compound & case & functional & remark & result \\
\hline
reaction Ir(C2H4)2Cp(g) + 5/2 CH3CH(CH3)OH(g) → Ir(s) + 5/2 CH3C(CH3)O(g) + 9/2 C2H4(g) & - & RPBE//rev-vdW-DF2 & this method missed its lab check, putting depositions too far uphill & ΔE$_{elec}$ of reaction 0.70 eV; ΔG$_{rxn}$ (200 °C, each gas at 1 bar) -2.62 eV; ΔG$_{rxn}$ (300 °C, each gas at 1 bar) -3.23 eV; ΔG$_{rxn}$ (400 °C, each gas at 1 bar) -3.84 eV \\
elementary step cyclo[C(CH$_{2}$CH$_{3}$)(O)CHCHCHCH]* → cyclo[C(CH$_{2}$CH$_{3}$)(O)CCHCHCH]* + H* on the Ru(10$\bar{1}$5) surface & - & rev-vdW-DF2 & - & d(C–H) at the transition state for the bond being cleaved 1.53 Å; transition-state imaginary-mode wavenumber with immobile slab atoms, sign dropped 957 1/cm; q$_{Bader}$(ads) at the TS -1.09 e; ZPE correction to the forward barrier -0.19 eV \\
gas-phase reaction Sb(OMe)3 → SbH(OMe)2 + HCHO & - & ωB97M-V//PBE0-D3(BJ) & not checked against measurements & reaction enthalpy at 298 K 140.8 kJ/mol; free energy change ΔG for the reaction at 298 K, 1 bar 97 kJ/mol; free energy change ΔG for the reaction at 500 K, 1 bar 65 kJ/mol; free energy change ΔG for the reaction at 700 K, 1 bar 34 kJ/mol \\
wet-etch step in which HF in water breaks the Ge-Si bond of the SiGe cluster model Ge(OH)$_{3}$-SiH$_{3}$ & 3 further explicit waters, etchant at 1 mol/L, associative path & ωB97M-V/SMD//B3LYP-D4 & this method missed its lab check & ΔE$_{elec}$ of the reactant complex vs. separated reactants -35.4 kJ/mol; ΔE$_{elec}$ of TS1 (Ge–F formation, 2 H transfers) vs. separated reactants -13.3 kJ/mol; first-intermediate (adduct) electronic energy relative to the free reactants -24.4 kJ/mol; ΔE(TS2, Ge–Si cleavage) relative to separated reactants 117.9 kJ/mol; E$_{el}$(INT2, bond cleaved, new group on the center) − E$_{el}$(separated reactants) 119.4 kJ/mol; electronic energy change from the separate reactants to transition state 3 (2 hydrogen transfers) 127.2 kJ/mol \\